First-principles data

Compound & Symmetry & Method & Remark & Result \\
\hline
ZrSi7C8 & P3m1, No. 156 & GFN1-xTB (tight binding) & without LO-TO splitting & maximum zone-center phonon frequency (no LO-TO splitting) 834 1/cm \\
InGaSe2 & P3m1 & LDA & - & calculated lowest direct band-gap energy E_dir 0.186 eV \\
Pb4SSe3 & Pmm2 & r2SCAN+rVV10 & doubtful & harmonic average of the effective mass of holes over crystal directions 0.133 mₑ \\
RbHg4As3 & P4/mmm & PBE & - & density 8.365 g/cc; average nearest-neighbor distance 2.911 Å; average distance from the Rb site to its 16 nearest neighbors 3.771 Å \\